First-principles data

At the GGA-PBEsol level, Ta2Nb9 [C2/m] shows a density of states within about 0.4 eV of the Fermi energy of 1.384 states/eV per atom.